Crystal	Space group	Functional	Result
Gd(SeO3)Cl	Pnma	r2SCAN	mean combined spin moment of each Gd atom and the polarization it induces 7 μB
Mo1 Ni3 Te4	P4̄3m	r2SCAN	Ni-projected spin moment magnitude from a calculation with spin-orbit coupling 0.38 μB; total spin magnetization with SOC 1.67 μB per formula unit
Al2 Ge1 Hf1	I4/mmm	r2SCAN	volume-normalized absorption cross section of a small nanosphere in water (400–700 nm) 7.8 μm²/μm³; volume-normalized absorption cross section of a small nanosphere in water (700–1350 nm) 3.7 μm²/μm³
Cl8 Fe2 K1 Tl1	C2/m	r2SCAN+U+rVV10 shifted to the HSE06 gap	direct optical absorption onset E_onset at 1 μm⁻¹ 3.40 eV; theoretical absorption threshold measured from the band-gap energy 0.08 eV; direct optical absorption onset E_onset at 10 μm⁻¹ 3.53 eV; direct absorption coefficient at 589 nm 0.00 per μm; maximum theoretical PV efficiency for a 0.5-micrometer-thick absorber (direct absorption only) 1.7 %